Calculated properties

Crystal  Space group  System  Theory  Remark  Result
CuAu2RhBa8  P2/m, no. 10  neutral Cu self-interstitial (Cu_i), supercell size: 24 atoms, reference: pure elements  rMS-RPBEl  doubtful: it includes the strain energy of another functional's geometry  formation energy 0.7 eV
GaAlCu2Te4  C2, no. 5  -  PBEsol  -  hole mass (harmonic mean over directions) 0.188 m_e; energy of mixing from CuGaTe2 and CuAlTe2 in the I-42d structure 0.708 meV/atom
PbCaSr2S4  P2/m, no. 10  neutral antisite Pb on the Ca sublattice (Pb_Ca), 32 atoms/cell  HSE06  -  calculated widest gap near the Fermi level 3.095 eV; calculated gap between filled and empty levels 3.095 eV
AlIn2N3  R3, no. 146  neutral vacant Al site (Va_Al) (site 1 of 2), 24 atoms/cell  TPSSh  -  net spin moment of the cell 3 μB; largest spin moment on one atom 0.570 μB
WTi3Ge4Si4  P2, no. 3  Nb dopant on a Ti site (Nb_Ti) (next to 6 Ge, 4 Si, 2 Ti and 2 W), on 1 of 6 sublattice sites  r2SCAN+SOC  -  density of states within about 0.4 eV of the Fermi level 0.377 states/eV per atom
gamma-trititanium pentaoxide  -  Be dopant on an O site (Be_O) (site 1 of 3), on 1 of 20 sublattice sites  BEEF-vdW  -  density of states within about 0.4 eV of the Fermi level 0.585 states/eV per atom
Sc3ZnAl3Ge2  P31m  Sn substituting for Ge, 1 in 6  r2SCAN  -  lattice constant a 6.855 Å; lattice constant c 3.963 Å; mean distance from the doped site to its 9 nearest neighbours 2.872 Å; change in volume per atom 2.082 %
(110) Cu4Au surface  I4/m, no. 87  t_film = 12.4 Å  r2SCAN  -  work function 4.3 eV
Nb2Sn2O7  C2/m, no. 12  Ga dopant on a Sn site (Ga_Sn), doped with 25% gallium  r2SCAN  doubtful: differences from other cells or methods may come from unequal k-meshes, smearings or other settings  largest spin moment on one atom 0.207 μB
(100) Zn2HgMg2Se5 surface  I-4m2, no. 119  t_film = 8.3 Å  r2SCAN+SOC  doubtful: it includes the strain energy of another functional's geometry  surface energy 0.4 J/m2
NiS6F2  C2/m, no. 12  2D sheet, layer number N = 1  LDA  not the ground state  ionization energy 5.6 eV
Fe  Fm-3m  -  r2SCAN  doubtful  density of states within about 0.4 eV of the Fermi level 1.562 states/eV per atom
Nb3ReSe8  -  Bi substituting for Nb (site 3 of 3) in a sheet, 1 in 9  TM  -  density of states within about 0.4 eV of the Fermi level 0.334 states/eV per atom; spin polarisation near the Fermi level -7.33 %; net spin moment of the cell 1.615 μB; largest spin moment on one atom 0.288 μB
CoGa2  I4/mmm  (100) surface, 7.9 Å film  r2SCAN  -  mean distance to the nearest neighbour 2.382 Å; distance between the film's outermost nuclei 6.638 Å; shortest distance between two atoms 2.296 Å
NbTi2Mg  P4/mmm, no. 123  Hf dopant on a Ti site (Hf_Ti), on 1 of 16 sublattice sites  r2SCAN  -  lattice constant a 3.320 Å; lattice constant c 6.818 Å; mean distance from the doped site to its 13 nearest neighbours 3.076 Å; change in volume per atom 0.895 %
Hf2Co12P7  P-6  neutral P vacancy (site 1 of 3), 42-atom cell  r2SCAN  -  density of states within about 0.4 eV of the Fermi level 0.406 states/eV per atom; spin polarisation near the Fermi level 4.58 %; net spin moment of the cell 17.25 μB; largest spin moment on one atom 1.499 μB
(101) SnNiHf4 surface  P4/mcc, no. 124  t_film = 8.4 Å  r2SCAN+rVV10  -  surface energy 1.9 J/m2
SnGe11  P1, no. 1  As dopant on a Ge site (As_Ge) (site 9 of 11), on 1 of 33 sublattice sites  HSE06  -  density of states within about 0.4 eV of the Fermi level 0.138 states/eV per atom
(100) PtCoFe2 surface  I-4m2, no. 119  t_film = 3.6 Å  BEEF-vdW  doubtful: it includes the strain energy of another functional's geometry  surface energy 2.1 J/m2
Nb11Ta  -  (001)-oriented film, roughly 15 Å in thickness, outermost Nb sites occupied by Ti  PBEsol  -  mean distance to the nearest neighbour 2.779 Å; height between the outermost atoms 12.81 Å; distance from a replaced site to the nearest atom of the rest of the film 2.725 Å
V2S  P4/nmm, no. 129  2D sheet, N = 2 layers  r2SCAN+D3(BJ)  -  mean distance to the nearest neighbour 2.406 Å; height between the outermost atoms 15.21 Å; mean spacing of the layers 8.867 Å
PbGaMg4  P4/mmm, no. 123  -  PET-OMat-S (machine-learned potential)  -  shear modulus (Hill average) 19.75 GPa; Young's modulus (Hill average) 50.73 GPa; elastic constant C11 65.20 GPa; elastic constant C12 22.79 GPa; elastic constant C13 28.42 GPa; elastic constant C33 62.99 GPa
Sn3In5Au4  I-42m, no. 121  -  LDA  -  density of states within about 0.4 eV of the Fermi level 0.358 states/eV per atom
Tl2LiSbCl6  C2/m, no. 12  -  HSE06  -  lattice constant a 12.66 Å; lattice constant b 7.331 Å; lattice constant c 7.407 Å